{"formula": "Cu₃(SeO₃)₂F₂", "sg": "C2/m", "xc": "r2SCAN+U+rVV10", "theoretical band gap [eV]": 2.2}
{"formula": "strontium scandate", "sg": "Cmcm", "xc": "hybrid DFT (HSE06)", "theoretical band gap [eV]": 4.5}